Calculated properties

Compound & Space group & Theory & Mean bond length between the Hf site and its 6 nearest neighbours [Å] \\
\hline
monoclinic Ge$_3$HfO$_8$ & #10 & DFT-r2SCAN & 2.045 \\
monoclinic GeHf$_3$O$_8$ & #10 & DFT-r2SCAN & 2.070 \\